{"compound": "Au on Ti's site in amorphous Ru50Ti50", "system": "mean over sites", "method": "RPBE on r2SCAN geometries", "remark": "not checked against measurements; a learned potential made the glass; only 1 site gave a value; sites were chosen for an easy hop of the host's atom", "attractive interaction energy with a neighbouring Ti vacancy (negative if repulsive) [eV]": 0.17, "vacancy exchange barrier with a neighboring Ti vacancy [eV]": 0.79}
{"compound": "In_Ti in a-Ti47N33O20", "system": "site-averaged", "method": "DFT (r2SCAN)", "remark": "not checked against measurements; a learned potential made the glass; only 2 sites gave a value; sites were chosen for an easy hop of the host's atom", "attractive interaction energy with a neighbouring Ti vacancy (negative if repulsive) [eV]": 0.35, "vacancy exchange barrier with a neighboring Ti vacancy [eV]": 0.24, "vacancy-mechanism activation energy referenced to Ti self-diffusion, ΔEm − Eb with Eb positive for attraction [eV]": -1.04}